Relaxed structures from a DFT study of these cases:
- C on O's site with added H near the interface of amorphous HfO2 on amorphous In2O3
- C on O's site near the interface of amorphous HfO2 on amorphous In2O3

They can include metastable forms and reference structures, such as a clean host or a free molecule. Learned potentials proposed many of the starting structures, and made any amorphous part.

A periodic cell (CHHf40In52O157, charge +5), relaxed in r2SCAN:
251
Lattice="11 0 0 0 11 0 0 0 26.2338" pbc="T T T"
O 10.899 9.518 0.021
Hf 5.392 5.495 0.115
Hf 7.744 8.241 0.233
O 9.529 7.217 0.297
O 5.841 9.529 0.259
O 10.962 4.604 0.426
O 1.098 0.872 0.534
In 9.832 0.24 0.629
In 1.755 5.736 0.621
O 3.811 6.525 0.61
O 7.716 0.89 0.763
O 2.732 3.72 0.965
O 2.797 9.711 1.135
In 0.768 2.914 1.35
In 5.708 0.398 1.383
In 4.351 8.355 1.434
O 3.79 1.334 1.599
O 8.681 9.397 1.737
O 6.543 7.525 1.833
O 9.93 1.978 1.884
O 5.613 4.661 1.903
In 10.688 8.386 1.917
In 7.954 2.812 1.954
O 1.44 7.291 2.099
In 2.12 0.204 2.42
In 4.228 3.167 2.641
O 6.1 2.081 2.675
O 8.433 4.713 2.745
O 1.081 4.766 2.878
In 6.757 5.866 3.14
O 0.165 10.279 3.076
O 1.357 1.977 3.26
In 7.354 9.133 3.326
O 5.526 10.239 3.273
O 4.206 7.618 3.444
In 10.223 5.349 3.522
In 2.381 6.495 3.749
O 10.168 7.49 3.844
In 10.313 1.423 3.905
O 8.27 1.988 4.092
O 3.55 4.587 4.155
O 7.316 7.425 4.486
In 6.294 1.001 4.562
In 1.685 3.577 4.59
O 2.554 10.688 4.565
O 4.26 2.081 4.675
In 4.08 9.25 4.757
O 10.533 3.399 4.851
In 0.701 9.595 4.999
O 7.721 10.387 4.964
O 6.408 4.928 5.08
O 2.173 8.106 5.283
In 8.279 3.534 5.475
O 9.195 5.391 5.489
O 1.353 5.575 5.535
O 10.582 0.463 5.747
In 9.192 7.411 5.746
In 4.804 3.777 5.811
In 6.073 6.757 6.057
In 3.122 0.995 6.177
O 6.636 2.456 6.238
O 5.014 10.92 6.283
O 1.734 2.618 6.512
O 4.623 8.172 6.513
O 10.376 8.948 6.568
In 8.873 10.489 6.653
In 10.84 4.688 6.769
In 2.496 6.769 6.924
O 4.385 5.557 7.065
O 7.555 7.925 7.093
In 0.202 1.537 7.533
O 9.588 3.059 7.5
O 4.186 2.564 7.579
O 1.794 10.963 7.691
O 10.014 6.344 7.812
In 5.918 1.377 7.853
In 5.635 9.416 7.857
O 7.324 10.696 8.07
O 1.546 5.054 8.171
O 9.983 0.03 8.544
O 7.272 5.164 8.525
O 1.658 7.749 8.548
In 0.371 9.367 8.572
In 2.788 3.555 8.745
In 8.276 7.018 8.826
In 5.314 5.718 8.952
O 4.633 10.978 9.116
O 5.879 7.732 9.198
In 8.524 3.606 9.284
O 1.323 2.168 9.403
In 0.382 6.273 9.461
O 6.933 2.007 9.586
In 2.595 0.387 9.659
O 9.744 8.217 9.756
In 8.392 0.197 9.989
O 4.185 4.491 10.057
O 10.234 4.623 10.143
O 1.391 9.91 10.466
O 9.288 2.093 10.75
In 5.484 1.015 10.924
O 6.632 10.159 10.906
In 0.229 2.986 11.054
O 7.473 6.753 11.059
In 5.637 8.358 11.193
O 3.508 1.439 11.262
O 7.543 4.528 11.314
O 3.84 7.267 11.257
O 0.726 7.012 11.441
O 1.854 4.325 11.692
C 7.24 5.683 11.697
In 9.899 8.299 11.812
In 2.148 8.522 11.799
O 9.1 10.303 11.858
In 3.713 5.307 11.979
O 6.74 1.268 12.513
In 8.205 2.702 12.481
H 6.723 5.809 12.665
O 0.773 1.772 12.758
In 0.481 5.515 12.917
In 2.898 2.457 13.044
O 4.578 3.748 13.091
O 9.996 4.026 13.072
O 5.944 8.691 13.196
O 0.31 9.123 13.239
In 7.271 10.332 13.213
In 10.411 0.032 13.35
O 9.619 6.937 13.365
O 3.233 9.125 13.423
O 9.248 1.671 14.027
O 4.018 6.118 14.123
O 7.302 3.58 14.228
O 1.552 3.993 14.288
In 8.694 5.302 14.301
O 3.622 1.128 14.511
O 8.884 9.53 14.553
Hf 0.093 2.683 14.679
O 6.748 6.007 14.712
Hf 4.567 8.171 14.728
In 2.289 10.5 14.705
O 0.782 6.474 14.779
Hf 5.377 4.354 14.891
O 6.914 0.384 15.126
O 0.524 0.592 15.109
Hf 10.553 8.173 15.09
Hf 2.45 5.577 15.594
Hf 7.918 2.158 15.69
O 9.618 3.768 15.689
O 1.297 8.921 15.667
O 6.259 8.49 15.796
O 3.584 3.896 15.899
O 3.935 9.819 15.933
Hf 4.903 0.663 16.16
O 5.899 2.647 16.215
O 9.087 6.431 16.172
O 3.391 7.263 16.31
Hf 8.085 10.059 16.471
O 9.167 0.831 16.578
O 0.834 2.512 16.615
Hf 7.033 6.87 16.615
O 5.622 5.362 16.822
O 10.025 9.264 16.833
Hf 0.113 0.799 17.438
O 1.785 5.096 17.399
Hf 2.253 8.544 17.429
O 6.261 10.759 17.44
O 8.022 3.198 17.545
Hf 9.323 4.739 17.471
O 3.617 1.166 17.56
Hf 2.562 3.135 17.673
O 7.841 8.377 17.765
O 1.484 10.4 17.905
Hf 6.223 3.981 18.092
O 0.672 7.494 18.119
O 7.641 5.612 18.323
O 4.397 3.379 18.558
O 10.642 4.473 18.83
Hf 9.925 8.629 18.843
O 8.506 10.388 18.763
O 1.512 1.693 18.928
O 10.096 1.576 19.034
Hf 6.572 9.697 19.111
O 3.212 9.057 19.174
Hf 2.937 0.156 19.398
Hf 1.241 5.848 19.426
O 5.854 7.836 19.362
O 2.143 3.901 19.638
O 3.17 6.305 19.587
O 9.048 7.212 19.9
O 4.978 10.739 19.887
O 6.082 4.497 20.117
Hf 0.255 2.928 20.173
Hf 7.12 6.432 20.318
O 10.493 9.909 20.257
Hf 8.944 0.598 20.418
Hf 4.079 3.645 20.538
O 7.201 1.795 20.559
Hf 4.047 7.695 20.554
O 0.504 7.426 20.658
O 3.652 1.684 20.793
O 7.21 10.22 21.024
O 0.318 4.91 21.203
O 1.935 10.728 21.185
O 9.584 2.477 21.332
O 8.454 5.115 21.267
Hf 5.64 0.762 21.548
O 5.482 6.722 21.608
Hf 7.476 3.466 21.82
Hf 0.849 9.097 21.759
Hf 9.901 6.523 21.862
O 1.092 2.45 21.996
O 3.205 4.734 21.967
O 7.826 7.57 22.007
O 5.377 2.835 22.145
O 2.777 8.026 22.075
O 9.323 0.115 22.358
O 10.016 8.519 22.654
O 4.258 10.878 22.701
Hf 2.485 1.041 22.817
Hf 8.056 9.557 22.881
Hf 1.318 4.428 23.05
O 6.497 4.773 23.178
Hf 10.236 1.754 23.291
O 0.565 6.42 23.272
O 6.772 0.297 23.462
O 8.213 2.727 23.482
Hf 6.617 6.767 23.49
Hf 4.462 4.367 23.56
O 6.205 8.791 23.684
O 0.82 0.551 23.8
O 2.976 2.816 23.79
O 1.177 9.005 23.833
O 9.08 6.295 23.916
O 10.749 3.63 24.017
Hf 2.655 7.302 24.053
O 4.683 6.347 24.184
O 2.528 5.235 24.482
Hf 5.047 10.289 24.524
Hf 10.477 7.873 24.705
O 3.154 0.414 24.839
O 8.61 9.059 24.809
O 3.553 8.895 24.94
O 9.354 1.077 25.011
Hf 7.435 1.752 25.079
In 9.392 4.732 25.317
O 4.971 3.798 25.436
O 5.492 1.112 25.558
O 6.907 6.582 25.579
O 1.29 7.373 25.613
Hf 1.798 10.086 25.556
In 3.515 2.225 25.854
O 7.866 3.534 26.114

A periodic cell (CHHf40In52O157, charge +7), relaxed in r2SCAN:
251
Lattice="11 0 0 0 11 0 0 0 26.2338" pbc="T T T"
O 7.746 3.675 0.011
O 10.837 9.505 0.021
Hf 5.731 5.346 0.311
O 9.507 7.178 0.322
Hf 7.672 8.139 0.287
O 5.734 9.379 0.341
O 3.987 6.279 0.426
O 0.994 0.855 0.538
O 10.946 4.569 0.518
In 1.845 5.61 0.501
In 9.748 0.217 0.658
O 7.663 0.878 0.758
O 2.698 3.639 0.968
O 2.688 9.732 1.039
In 3.998 8.168 1.234
In 0.734 2.857 1.395
In 5.672 0.254 1.456
O 3.758 1.259 1.618
O 6.655 6.946 1.576
O 8.599 9.334 1.741
O 9.875 1.938 1.947
In 10.807 8.277 1.851
O 1.688 7.244 1.979
In 7.885 2.77 2.061
O 5.64 4.432 2.065
In 2.075 0.154 2.412
O 6.085 1.906 2.731
In 4.205 3.015 2.734
O 1.097 4.76 2.959
O 8.312 4.583 3.105
O 0.225 10.113 3.058
O 1.348 1.928 3.289
In 6.573 5.846 3.313
O 4.294 7.444 3.252
In 7.484 9.199 3.446
O 5.615 10.167 3.39
In 10.204 5.26 3.551
O 10.245 7.397 3.747
In 2.407 6.381 3.754
In 10.297 1.418 3.978
O 8.26 1.931 4.167
O 3.541 4.515 4.18
O 7.279 7.451 4.501
O 2.693 10.512 4.471
In 4.198 9.013 4.638
In 6.34 0.984 4.664
In 1.652 3.53 4.671
O 4.312 2.052 4.755
O 10.5 3.399 4.859
In 0.837 9.495 4.981
O 7.836 10.393 5.077
O 6.396 4.972 5.216
O 2.318 7.947 5.298
In 8.249 3.645 5.373
In 9.213 7.48 5.616
O 10.728 0.393 5.729
O 1.428 5.49 5.689
O 9.284 5.457 5.65
In 4.726 3.806 5.867
In 3.171 0.804 6.077
O 6.658 2.565 6.271
O 5.151 0.026 6.372
O 1.913 2.425 6.438
In 6.235 6.728 6.367
O 4.803 8.238 6.487
O 10.521 8.861 6.525
In 9.023 10.469 6.718
In 10.861 4.789 6.923
In 2.667 6.632 7.059
O 7.771 8.037 7.077
O 4.567 5.575 7.172
In 0.354 1.52 7.52
O 9.803 3.047 7.553
O 1.932 10.815 7.651
In 5.961 1.427 7.838
O 4.361 2.913 7.908
In 5.791 9.483 7.859
O 10.152 6.426 8.144
O 7.471 10.859 8.162
O 1.687 4.902 8.3
O 7.531 5.183 8.355
In 0.476 9.24 8.52
O 10.183 10.977 8.493
O 1.812 7.655 8.713
In 5.677 4.485 8.775
In 8.3 7.127 8.914
O 4.762 0.019 9.124
O 6.233 7.937 9.198
In 8.693 3.581 9.26
In 2.815 3.508 9.359
O 1.318 2.011 9.453
O 6.702 2.578 9.487
In 2.692 0.297 9.589
In 0.59 6.083 9.616
O 9.582 8.667 9.821
In 8.664 10.85 10.002
O 4.338 4.65 10.214
O 10.31 4.534 10.253
O 1.422 9.883 10.483
O 9.217 1.935 10.705
In 5.626 1.222 10.831
O 3.601 1.569 11.044
O 6.703 10.35 11.007
In 0.21 2.864 11.118
O 7.711 6.824 11.147
In 5.871 8.352 11.149
O 7.569 4.598 11.311
O 2.052 4.076 11.534
O 4.055 7.317 11.484
O 0.751 6.94 11.576
In 2.309 8.424 11.599
C 7.355 5.756 11.798
In 10.027 8.331 11.815
In 3.821 5.312 12.062
O 9.085 10.26 12.073
In 8.259 2.867 12.449
O 6.656 1.577 12.591
O 0.892 1.643 12.775
In 2.931 2.376 12.868
O 10.144 3.747 12.93
O 6.738 5.91 12.916
O 4.564 3.634 13.114
In 0.102 5.537 13.107
In 7.21 10.616 13.148
O 6.161 8.726 13.22
In 10.522 0.092 13.276
O 3.154 9.103 13.347
O 9.552 7.033 13.367
O 0.296 9.155 13.42
O 9.208 1.616 13.992
O 3.991 5.975 14.193
In 7.695 7.428 14.189
O 1.425 4.11 14.25
O 7.313 3.81 14.377
O 3.64 1.119 14.459
H 7.913 4.553 14.549
Hf 0.102 2.638 14.69
Hf 4.363 8.071 14.651
In 2.316 10.507 14.666
O 8.755 9.204 14.836
O 0.664 6.553 14.912
Hf 5.155 4.109 14.952
O 6.981 0.336 15.143
O 0.501 0.52 15.123
Hf 10.711 8.33 15.237
O 6.132 7.718 15.549
Hf 7.961 2.167 15.645
Hf 2.322 5.534 15.574
O 9.634 3.628 15.664
O 4.122 9.755 15.74
O 1.449 9.013 15.839
O 3.462 3.796 15.915
Hf 4.891 0.589 16.138
O 5.86 2.515 16.145
O 8.498 6.279 16.068
O 3.288 7.245 16.269
O 9.191 0.938 16.615
O 0.873 2.401 16.604
Hf 8.178 10.192 16.589
O 5.746 5.187 16.67
O 10.186 9.628 17.006
Hf 6.812 6.934 17.23
Hf 9.212 4.736 17.264
O 1.676 5.024 17.345
O 6.21 10.566 17.391
Hf 0.13 0.667 17.486
O 3.555 1.057 17.507
O 7.962 3.162 17.486
Hf 2.218 8.376 17.634
Hf 2.485 3.092 17.692
O 8.028 8.431 17.662
O 0.403 7.413 17.926
Hf 6.205 3.886 18.125
O 1.441 10.235 18.201
O 7.599 5.479 18.468
O 4.361 3.285 18.558
O 10.511 4.453 18.707
O 8.358 10.463 18.823
Hf 9.933 8.648 18.934
O 1.514 1.685 18.956
O 5.926 7.683 19.004
O 10.095 1.506 19.062
O 2.805 6.715 19.141
O 3.51 9.165 19.055
Hf 6.501 9.697 19.172
Hf 1.009 5.81 19.317
Hf 2.954 0.182 19.423
O 2.1 3.979 19.604
O 8.83 7.346 19.935
O 5.039 10.879 19.898
Hf 0.174 2.934 20.142
O 5.965 4.491 20.128
O 10.375 9.98 20.342
Hf 7.082 6.381 20.44
Hf 3.854 7.733 20.441
Hf 8.896 0.618 20.478
O 0.311 7.535 20.468
O 7.16 1.833 20.605
Hf 4.045 3.591 20.557
O 3.586 1.674 20.865
O 0.221 4.929 21.116
O 7.166 10.202 21.095
O 1.9 10.714 21.182
O 8.46 5.094 21.254
O 9.544 2.487 21.361
O 5.407 7.032 21.404
Hf 5.644 0.783 21.65
Hf 0.747 9.139 21.753
O 1.062 2.484 21.942
Hf 7.423 3.495 21.869
O 3.2 4.825 21.864
Hf 9.846 6.533 21.9
O 2.634 8.09 21.913
O 7.777 7.49 22.145
O 5.34 2.837 22.199
O 9.254 0.158 22.441
O 9.939 8.527 22.662
O 4.213 10.886 22.732
Hf 2.455 1.076 22.793
O 6.344 4.963 22.937
Hf 8.03 9.573 22.943
Hf 1.299 4.435 22.965
O 0.709 6.493 23.024
Hf 10.19 1.802 23.336
O 6.739 0.403 23.527
Hf 6.296 6.936 23.45
O 8.155 2.886 23.581
Hf 4.379 4.435 23.571
O 6.118 8.94 23.645
O 2.95 2.865 23.718
O 0.772 0.599 23.795
O 4.403 6.498 23.827
O 1.086 9.044 23.823
O 10.771 3.672 24.009
O 9.356 6.239 23.954
Hf 2.496 7.318 23.961
O 2.453 5.214 24.462
Hf 4.943 10.313 24.583
Hf 10.405 7.894 24.738
O 3.098 0.499 24.831
O 8.535 9.022 24.847
O 3.431 8.924 24.914
O 9.303 1.188 25.065
Hf 7.356 1.808 25.136
O 6.875 6.575 25.346
O 5.053 3.824 25.376
In 9.41 4.716 25.381
Hf 1.689 10.196 25.501
O 5.444 1.079 25.647
O 1.195 7.266 25.571
In 3.568 2.262 25.865

A periodic cell (CHHf40In52O157, charge +7), relaxed in r2SCAN:
251
Lattice="11 0 0 0 11 0 0 0 26.2338" pbc="T T T"
O 7.761 3.695 0.025
O 10.849 9.521 0.015
Hf 5.761 5.339 0.317
O 9.53 7.189 0.317
Hf 7.693 8.147 0.287
O 5.771 9.386 0.338
In 1.859 5.62 0.448
O 4.011 6.271 0.43
O 1.019 0.868 0.543
O 10.989 4.564 0.455
In 9.789 0.244 0.652
O 7.694 0.883 0.761
O 2.726 3.648 0.983
O 2.685 9.708 1.049
In 4.053 8.186 1.162
In 0.75 2.891 1.415
In 5.704 0.261 1.457
O 3.779 1.246 1.621
O 6.701 6.946 1.603
O 8.611 9.313 1.775
In 10.772 8.273 1.855
O 9.898 1.956 1.955
O 1.611 7.201 1.968
In 7.911 2.765 2.067
O 5.67 4.429 2.076
In 2.08 0.146 2.406
O 6.106 1.911 2.744
In 4.219 3.014 2.726
O 1.064 4.713 2.96
O 0.198 10.126 3.037
O 8.362 4.556 3.156
O 4.278 7.443 3.183
O 1.361 1.91 3.296
In 6.635 5.823 3.32
O 5.642 10.152 3.379
In 7.508 9.169 3.483
In 10.235 5.301 3.669
In 2.423 6.346 3.686
O 10.252 7.459 3.858
In 10.327 1.393 3.975
O 8.278 1.847 4.184
O 3.533 4.51 4.179
O 2.647 10.456 4.456
O 7.307 7.427 4.573
In 4.169 8.987 4.57
In 6.327 0.953 4.662
O 4.281 2.033 4.739
In 1.657 3.5 4.672
O 10.493 3.373 4.897
In 0.771 9.377 4.925
O 6.38 4.931 5.202
O 2.297 7.881 5.249
O 7.755 10.295 5.188
In 8.25 3.596 5.364
O 10.754 0.362 5.728
O 1.354 5.442 5.654
O 9.254 5.428 5.713
In 9.159 7.454 5.754
In 4.711 3.77 5.867
In 3.129 0.753 6.047
O 6.646 2.532 6.256
O 5.12 0.035 6.351
O 1.913 2.393 6.437
In 6.175 6.674 6.354
O 4.818 8.242 6.392
O 10.463 8.861 6.556
In 9.048 10.542 6.728
In 10.86 4.679 6.945
In 2.6 6.55 6.996
O 4.538 5.552 7.167
O 7.615 7.904 7.322
In 0.386 1.47 7.551
O 9.785 2.944 7.554
O 1.928 10.775 7.67
In 5.931 1.414 7.83
In 5.795 9.491 7.754
O 4.36 2.912 7.916
O 10.284 6.408 8.087
O 7.455 10.827 8.166
O 1.704 4.824 8.274
O 7.558 5.081 8.359
In 0.487 9.182 8.531
O 10.186 10.934 8.528
O 1.855 7.607 8.661
In 5.682 4.434 8.792
In 8.477 6.901 8.951
O 4.752 0.016 9.094
H 4.513 7.626 9.158
O 5.423 7.961 9.203
In 8.685 3.454 9.274
In 2.835 3.47 9.408
O 1.319 1.972 9.468
O 6.678 2.535 9.486
In 2.68 0.248 9.617
In 0.691 6.025 9.635
O 9.563 8.57 9.808
In 8.658 10.826 10.018
O 10.305 4.51 10.17
O 4.314 4.772 10.175
O 1.405 9.826 10.494
O 9.193 1.908 10.733
In 5.625 1.113 10.8
O 7.385 6.823 10.918
O 3.611 1.557 11.03
O 6.708 10.206 10.966
In 0.189 2.845 11.122
O 7.579 4.629 11.293
In 5.734 8.34 11.258
O 2.055 4.048 11.469
O 3.898 7.352 11.545
O 0.721 6.89 11.588
C 7.196 5.767 11.695
In 9.993 8.3 11.811
In 2.155 8.467 11.843
In 3.784 5.329 12.073
O 9.104 10.239 12.062
O 6.689 1.481 12.494
In 8.197 2.918 12.535
O 0.922 1.607 12.772
O 6.574 5.963 12.793
In 2.945 2.363 12.869
O 10.162 3.705 12.882
O 4.532 3.657 13.096
In 0.02 5.525 13.144
O 9.363 6.875 13.146
In 7.246 10.587 13.166
In 10.547 0.045 13.293
O 6.166 8.735 13.285
O 0.281 9.057 13.404
O 3.207 9.205 13.425
O 9.243 1.597 13.983
O 1.432 4.106 14.216
O 4 6.015 14.188
In 7.7 7.357 14.216
O 7.201 3.66 14.322
O 3.71 1.148 14.484
Hf 0.106 2.623 14.67
Hf 4.377 8.089 14.712
O 8.786 9.187 14.832
In 2.37 10.572 14.778
Hf 5.273 4.107 14.904
O 0.625 6.544 14.908
O 6.996 0.38 15.137
O 0.519 0.5 15.127
Hf 10.714 8.315 15.356
Hf 2.353 5.511 15.538
Hf 7.958 2.267 15.613
O 9.678 3.676 15.625
O 6.156 7.702 15.567
O 1.462 9.013 15.833
O 3.504 3.825 15.908
O 4.13 9.762 15.851
O 8.647 6.448 16.135
Hf 4.943 0.626 16.166
O 5.877 2.545 16.264
O 3.29 7.24 16.278
O 9.235 0.978 16.593
O 0.913 2.404 16.579
O 5.822 5.216 16.637
Hf 8.208 10.261 16.576
O 10.197 9.646 17.021
Hf 9.267 4.784 17.222
O 1.685 5.045 17.322
Hf 6.869 6.968 17.257
O 6.26 10.623 17.406
Hf 0.141 0.711 17.493
O 3.584 1.095 17.521
O 8.022 3.217 17.47
Hf 2.259 8.399 17.633
Hf 2.525 3.127 17.668
O 8.001 8.524 17.703
O 0.416 7.451 17.891
Hf 6.24 3.908 18.09
O 1.473 10.271 18.172
O 7.639 5.505 18.464
O 4.384 3.343 18.556
O 10.531 4.481 18.694
O 8.404 10.525 18.828
Hf 9.953 8.684 18.943
O 1.537 1.721 18.952
O 5.94 7.704 19.013
O 10.118 1.549 19.071
O 2.826 6.749 19.127
O 3.524 9.194 19.065
Hf 6.56 9.72 19.166
Hf 1.033 5.832 19.29
Hf 2.981 0.214 19.409
O 2.125 4.017 19.594
O 8.847 7.378 19.936
O 5.07 10.893 19.889
Hf 0.205 2.968 20.134
O 6.008 4.503 20.131
O 10.408 10.012 20.348
Hf 7.104 6.391 20.438
O 0.334 7.566 20.445
Hf 3.892 7.752 20.427
Hf 8.927 0.655 20.487
Hf 4.077 3.618 20.547
O 7.189 1.852 20.616
O 3.623 1.697 20.856
O 0.248 4.962 21.103
O 7.196 10.222 21.096
O 1.926 10.743 21.181
O 8.487 5.118 21.26
O 9.573 2.518 21.371
O 5.431 7.032 21.409
Hf 5.662 0.804 21.632
Hf 0.78 9.162 21.742
O 1.097 2.511 21.933
Hf 7.449 3.517 21.868
O 3.228 4.841 21.867
Hf 9.87 6.561 21.889
O 2.669 8.111 21.901
O 7.801 7.51 22.146
O 5.365 2.859 22.2
O 9.275 0.182 22.451
O 9.968 8.553 22.66
O 4.237 10.91 22.73
Hf 2.476 1.097 22.79
Hf 1.323 4.461 22.946
Hf 8.053 9.592 22.939
O 6.373 4.977 22.954
O 0.732 6.524 23.013
Hf 10.217 1.826 23.335
O 6.76 0.421 23.534
Hf 6.322 6.951 23.45
O 8.174 2.914 23.591
Hf 4.406 4.446 23.57
O 6.139 8.956 23.64
O 2.977 2.878 23.727
O 0.796 0.628 23.797
O 4.429 6.512 23.828
O 1.123 9.074 23.81
Hf 2.528 7.342 23.94
O 10.79 3.702 23.98
O 9.378 6.263 23.951
O 2.47 5.237 24.455
Hf 4.972 10.342 24.568
Hf 10.431 7.914 24.728
O 3.12 0.502 24.835
O 8.552 9.033 24.849
O 3.471 8.93 24.929
O 9.33 1.223 25.071
Hf 7.378 1.821 25.133
O 5.072 3.831 25.381
In 9.424 4.718 25.357
O 6.883 6.592 25.359
Hf 1.711 10.198 25.504
O 1.229 7.307 25.552
O 5.468 1.091 25.657
In 3.58 2.268 25.868

A periodic cell (CHHf40In52O157, charge +7), relaxed in r2SCAN:
251
Lattice="11 0 0 0 11 0 0 0 26.2338" pbc="T T T"
O 7.743 3.708 0.019
O 10.845 9.518 0.011
Hf 5.773 5.333 0.298
O 9.525 7.187 0.31
Hf 7.685 8.144 0.271
O 5.749 9.381 0.343
In 1.867 5.61 0.447
O 4.022 6.269 0.416
O 0.994 0.863 0.546
O 10.96 4.581 0.508
In 9.755 0.228 0.659
O 7.666 0.898 0.759
O 2.7 3.645 0.971
O 2.69 9.726 1.043
In 4.009 8.164 1.199
In 5.672 0.26 1.449
In 0.734 2.873 1.404
O 3.754 1.258 1.615
O 6.692 6.936 1.567
O 8.599 9.344 1.73
In 10.814 8.266 1.828
O 9.871 1.956 1.954
O 1.692 7.221 1.951
In 7.874 2.777 2.06
O 5.636 4.422 2.058
In 2.066 0.155 2.407
O 6.078 1.902 2.737
In 4.197 3.01 2.733
O 1.073 4.748 2.981
O 0.218 10.098 3.036
O 8.286 4.584 3.139
O 4.319 7.415 3.233
O 1.34 1.926 3.299
In 6.516 5.857 3.308
In 7.469 9.192 3.419
O 5.601 10.16 3.382
In 10.184 5.265 3.567
In 2.413 6.355 3.711
O 10.223 7.4 3.739
In 10.286 1.428 3.981
O 8.244 1.916 4.176
O 3.527 4.498 4.183
O 7.239 7.456 4.498
O 2.671 10.491 4.463
In 4.185 8.997 4.613
In 6.328 0.968 4.665
In 1.627 3.528 4.69
O 4.308 2.031 4.761
O 10.47 3.405 4.875
In 0.804 9.467 4.955
O 7.811 10.361 5.075
O 6.365 4.96 5.208
O 2.299 7.925 5.227
In 8.215 3.657 5.344
In 9.162 7.491 5.593
O 10.709 0.379 5.72
O 1.417 5.473 5.718
O 9.258 5.468 5.69
In 4.706 3.779 5.875
In 3.146 0.775 6.066
O 6.651 2.553 6.295
O 1.901 2.401 6.433
In 6.199 6.71 6.357
O 5.124 10.985 6.367
O 4.745 8.207 6.485
O 10.481 8.849 6.511
In 8.997 10.478 6.713
In 10.838 4.803 6.957
In 2.686 6.654 6.997
O 7.727 7.991 7.093
O 4.547 5.551 7.164
In 0.349 1.494 7.516
O 9.821 3.027 7.575
O 1.901 10.801 7.655
In 5.895 1.389 7.827
O 4.323 2.898 7.92
In 5.766 9.432 7.876
O 10.158 6.414 8.228
O 7.432 10.834 8.164
O 1.629 4.84 8.349
O 7.519 5.113 8.398
In 0.433 9.226 8.512
O 10.144 10.967 8.49
O 1.814 7.672 8.605
In 5.629 4.478 8.783
In 8.272 7.085 8.926
O 4.716 10.964 9.121
In 8.574 3.395 9.185
O 6.184 7.861 9.213
In 2.792 3.465 9.411
O 1.269 1.97 9.467
O 6.618 2.528 9.486
In 2.649 0.242 9.606
In 0.692 6.15 9.613
O 9.543 8.657 9.824
In 8.631 10.799 10.015
O 10.23 4.514 10.207
O 4.288 4.697 10.209
O 1.38 9.828 10.481
O 9.174 1.933 10.703
In 5.583 1.126 10.819
O 3.565 1.561 11.025
H 9.712 4.797 10.976
O 6.676 10.258 10.994
In 0.19 2.745 11.148
O 7.745 6.83 11.178
In 5.775 8.309 11.162
O 7.644 4.607 11.329
O 1.994 4.038 11.496
O 3.91 7.355 11.492
O 0.692 6.889 11.586
C 7.365 5.755 11.815
In 9.949 8.297 11.828
In 2.163 8.479 11.817
In 3.766 5.338 12.067
O 9.074 10.25 12.084
O 6.642 1.487 12.524
In 8.179 2.873 12.546
O 0.901 1.583 12.814
O 10.15 3.76 12.81
In 2.93 2.368 12.888
O 6.696 5.897 12.896
O 4.518 3.664 13.091
In 0.112 5.518 13.213
O 6.147 8.678 13.23
In 7.192 10.568 13.161
In 10.499 0.023 13.357
O 9.546 7 13.404
O 0.309 9.081 13.383
O 3.208 9.192 13.412
O 9.254 1.629 13.992
O 1.451 4.083 14.244
O 4.026 6.021 14.176
In 7.697 7.379 14.22
O 7.206 3.632 14.328
O 3.681 1.139 14.484
Hf 0.109 2.619 14.702
Hf 4.39 8.095 14.693
O 8.768 9.232 14.808
In 2.347 10.545 14.767
Hf 5.287 4.098 14.891
O 0.706 6.53 14.948
O 6.984 0.381 15.134
O 0.51 0.499 15.163
Hf 10.681 8.27 15.299
Hf 7.954 2.263 15.632
O 9.681 3.696 15.623
Hf 2.408 5.508 15.574
O 6.17 7.77 15.581
O 1.437 8.98 15.815
O 4.123 9.768 15.828
O 3.527 3.805 15.911
Hf 4.931 0.624 16.164
O 8.661 6.478 16.154
O 5.88 2.543 16.272
O 3.325 7.24 16.287
O 9.231 0.969 16.59
O 0.903 2.408 16.593
O 5.834 5.223 16.612
Hf 8.197 10.255 16.573
O 10.179 9.609 16.997
Hf 9.267 4.798 17.23
O 1.72 5.038 17.343
Hf 6.855 6.978 17.258
O 6.248 10.63 17.409
Hf 0.134 0.698 17.493
O 3.581 1.091 17.529
O 8.027 3.223 17.477
Hf 2.235 8.387 17.614
Hf 2.529 3.11 17.68
O 7.982 8.532 17.717
O 0.415 7.427 17.913
Hf 6.237 3.913 18.082
O 1.456 10.259 18.161
O 7.628 5.51 18.459
O 4.385 3.346 18.555
O 10.538 4.482 18.689
O 8.404 10.532 18.821
Hf 9.948 8.673 18.933
O 1.529 1.706 18.952
O 5.929 7.704 19.012
O 3.501 9.188 19.037
O 10.11 1.549 19.069
O 2.832 6.737 19.141
Hf 6.563 9.718 19.164
Hf 1.041 5.825 19.306
Hf 2.971 0.199 19.41
O 2.123 3.995 19.604
O 8.841 7.372 19.93
O 5.052 10.852 19.91
Hf 0.199 2.961 20.135
O 6.009 4.496 20.126
O 10.405 10.003 20.337
Hf 7.098 6.386 20.437
Hf 3.89 7.768 20.419
Hf 8.923 0.65 20.485
Hf 4.077 3.611 20.549
O 0.328 7.554 20.455
O 7.18 1.843 20.614
O 3.622 1.688 20.848
O 0.241 4.95 21.108
O 7.2 10.219 21.092
O 1.917 10.738 21.18
O 8.483 5.112 21.254
O 9.565 2.514 21.372
O 5.421 7.03 21.4
Hf 5.657 0.794 21.637
Hf 0.772 9.154 21.739
O 1.084 2.502 21.938
Hf 7.444 3.511 21.863
O 3.217 4.828 21.867
Hf 9.866 6.553 21.887
O 2.664 8.113 21.898
O 7.794 7.505 22.142
O 5.359 2.852 22.199
O 9.277 0.175 22.449
O 9.96 8.546 22.653
O 4.228 10.908 22.735
Hf 2.467 1.092 22.79
O 6.364 4.975 22.94
Hf 8.051 9.589 22.935
Hf 1.317 4.451 22.953
O 0.733 6.516 23.009
Hf 10.206 1.822 23.341
Hf 6.306 6.952 23.437
O 6.756 0.42 23.53
O 8.168 2.912 23.589
Hf 4.4 4.443 23.563
O 6.134 8.956 23.64
O 2.967 2.875 23.723
O 0.788 0.623 23.802
O 4.416 6.508 23.818
O 1.109 9.068 23.809
O 9.383 6.255 23.946
Hf 2.517 7.337 23.938
O 10.791 3.692 24.006
O 2.464 5.23 24.459
Hf 4.957 10.33 24.574
Hf 10.425 7.91 24.722
O 3.108 0.505 24.835
O 8.553 9.034 24.841
O 3.451 8.931 24.917
O 9.312 1.213 25.073
Hf 7.362 1.82 25.127
O 6.891 6.585 25.331
O 5.068 3.822 25.37
In 9.42 4.728 25.369
Hf 1.7 10.202 25.498
O 5.452 1.087 25.648
O 1.216 7.293 25.554
In 3.571 2.273 25.86
